| Crystal | Symmetry | System | Theory | Remark | Result |
|---|---|---|---|---|---|
| NiCo₃Ge₄ | #146 | - | DFT-PBE | doubtful: the k-mesh, or the interpolation on it, may be too coarse | density of states within about 0.2 eV of the Fermi level 0.436 states/eV per atom |
| NiPtSi₂ | #26 | with the lattice vectors of PtPdSi₂ | DFT-PBEsol | - | density of states within about 0.2 eV of the Fermi level 0.292 states/eV per atom |
| ordered Si₀.₅Ge₀.₅ | #194 | - | DFT-PBEsol | - | density of states within about 0.2 eV of the Fermi level 0.366 states/eV per atom; mean Fermi velocity 11.02 10⁵ m/s; shear modulus (Hill average) 28.65 GPa; Young's modulus (Hill average) 77.04 GPa; energy relative to the P-3m1 structure 246.0 meV/atom; Poisson's ratio (Hill average) 0.344 |
| Co₅Fe₃ | #25 | - | DFT (LDA) | doubtful | density of states within about 0.2 eV of the Fermi level 1.721 states/eV per atom; spin polarisation near the Fermi level 28.77 %; largest spin moment on one atom 1.465 μB |
| CuCo | #25 | biaxially strained by +1.5% in the (001) plane, cell otherwise fixed | DFT-PBEsol | - | density of states within about 0.2 eV of the Fermi level 1.111 states/eV per atom; spin polarisation near the Fermi level -68.98 %; largest spin moment on one atom 1.642 μB; mean in-plane stress, positive in tension 6.294 GPa |
| MoGeSi | #107 | (110) plane strained biaxially by -2.4% | DFT-PBEsol | doubtful | density of states within about 0.2 eV of the Fermi level 0.094 states/eV per atom |
| NbO₂ (niobium dioxide) | #141 | (001) plane strained biaxially by -1.5% | DFT-r2SCAN | - | density of states within about 0.2 eV of the Fermi level 0.216 states/eV per atom; energy relative to the unstrained cell 12.74 meV/atom; mean in-plane stress, positive in tension -12.06 GPa |
| Sb₃GaAs₄ | #156 | pressure: 3 GPa | DFT-PBEsol | - | density of states within about 0.2 eV of the Fermi level 0.339 states/eV per atom |